According to PBEsol, a Ni-on-Pt substitution in orthorhombic LaPtAuGa2 [Cmme] (1 of 6 replaced) has a D(E) averaged from about 0.4 eV below to about 0.4 eV above EF of 0.597 states/eV per atom.
At the r2SCAN+D3(BJ) level, Nb4Se7S [P3m1] shows a D(E) averaged from about 0.4 eV below to about 0.4 eV above EF of 0.535 states/eV per atom and a ΔE_mix vs. P-3m1 NbSe2 and P-3m1 NbS2 of 0.512 meV/atom.
According to HSE06, a Hf-on-Ta substitution in cubic TiTaMoRu [F-43m] (1 of 8 replaced) has a D(E) averaged from about 0.4 eV below to about 0.4 eV above EF of 0.625 states/eV per atom.
At the r2SCAN+SOC level, monoclinic Ta2Re3W2 [Cm] shows a D(E) averaged from about 0.4 eV below to about 0.4 eV above EF of 0.533 states/eV per atom.
According to rMS-RPBEl, rhombohedral V2CS [R-3m] has a D(E) averaged from about 0.4 eV below to about 0.4 eV above EF of 0.659 states/eV per atom.
At the HSE06 level, a vanadium-on-Hf substitution in rhombohedral Hf2CSn [R-3m] (1 of 14 replaced) shows a D(E) averaged from about 0.4 eV below to about 0.4 eV above EF of 0.403 states/eV per atom.
At the r2SCAN+SOC level, a Cu-on-Ti substitution in A15 Ti3Ir [Pm-3n] (1 of 24 replaced) shows a D(E) averaged from about 0.4 eV below to about 0.4 eV above EF of 1.143 states/eV per atom.
According to r²SCAN, a Zr-on-In substitution in B2 RhIn (12.5% Zr substitution) has a D(E) averaged from about 0.4 eV below to about 0.4 eV above EF of 0.487 states/eV per atom.
At the LDA level, a neutral missing Rh atom in tetragonal YRhAu2 [P4/mmm] (32 atoms/cell) shows a D(E) averaged from about 0.4 eV below to about 0.4 eV above EF of 0.337 states/eV per atom.
According to r²SCAN, Zr substituting for V in V2Ru3 [I4/mmm] (1 in 10) has a D(E) averaged from about 0.4 eV below to about 0.4 eV above EF of 0.783 states/eV per atom.
At the PBEsol level, VHfTaC3 [P3m1] shows a D(E) averaged from about 0.4 eV below to about 0.4 eV above EF of 0.320 states/eV per atom.
At the r²SCAN level, a B-on-C substitution in tetragonal Ti2VCN2 [I4mm] (1 of 5 replaced) shows a D(E) averaged from about 0.4 eV below to about 0.4 eV above EF of 0.462 states/eV per atom.
At the LDA level, hexagonal ScZnGe [P63/mmc] shows a D(E) averaged from about 0.4 eV below to about 0.4 eV above EF of 0.249 states/eV per atom.
According to PBEsol, a Hf-on-Mo substitution (8-fold site) in rhombohedral Mo6Cr7 [R-3m] (1 of 24 replaced) has a D(E) averaged from about 0.4 eV below to about 0.4 eV above EF of 1.114 states/eV per atom.
According to HISS, Hf4BN2 [Cmcm] has a D(E) averaged from about 0.4 eV below to about 0.4 eV above EF of 0.226 states/eV per atom.
At the PBEsol level, orthorhombic FeIr2Co4 [Amm2] shows a D(E) averaged from about 0.4 eV below to about 0.4 eV above EF of 1.277 states/eV per atom, a DOS spin polarization near EF of -20.19 %, a highest spin magnetic moment among all atomic sites of 2.558 Bohr magnetons and a ΔE_mix vs. I4/mmm Ir3Co4 and I4/mmm Fe3Co4 of -18.95 meV/atom.
At the r²SCAN level, tetragonal LaMn12 [I4/mmm] (remark: doubtful) shows a D(E) averaged from about 0.4 eV below to about 0.4 eV above EF of 0.910 states/eV per atom, a DOS spin polarization near EF of 5.72 % and a highest spin magnetic moment among all atomic sites of 3.341 Bohr magnetons.
At the PBEsol level, rhombohedral CaLaFe2O6 [R32] shows a D(E) averaged from about 0.4 eV below to about 0.4 eV above EF of 0.419 states/eV per atom, a DOS spin polarization near EF of -57.48 % and a highest spin magnetic moment among all atomic sites of 2.655 Bohr magnetons.
At the rMS-RPBEl level, tetragonal ScFe4P2 [P42/mnm] shows a D(E) averaged from about 0.4 eV below to about 0.4 eV above EF of 0.731 states/eV per atom, a DOS spin polarization near EF of -25.43 % and a highest spin magnetic moment among all atomic sites of 2.253 Bohr magnetons.
At the r2SCAN+SOC level, Sr2Pt4Ga3Bi [C222] shows a D(E) averaged from about 0.4 eV below to about 0.4 eV above EF of 0.419 states/eV per atom.
According to rMS-RPBEl, the (100) surface of Au [C2/m] (8.9 Å film) has a D(E) averaged from about 0.4 eV below to about 0.4 eV above EF of 0.312 states/eV per atom.
At the r²SCAN level, a neutral Zn-on-V antisite in VZn2Ga [P4/mmm] (32-atom cell) shows a D(E) averaged from about 0.4 eV below to about 0.4 eV above EF of 0.374 states/eV per atom.
According to r²SCAN, an Au-on-Cu substitution in tetragonal MgCu2SbS4 [I-42m] (1 of 8 replaced) (remark: doubtful: the average over energy may be far from the value at the Fermi level itself, and can even change the other way) has a D(E) averaged from about 0.4 eV below to about 0.4 eV above EF of 0.305 states/eV per atom.
According to r2SCAN+SOC, V substituting for Ti in TiAl2 [I41/amd] (1 in 8) has a D(E) averaged from about 0.4 eV below to about 0.4 eV above EF of 0.458 states/eV per atom.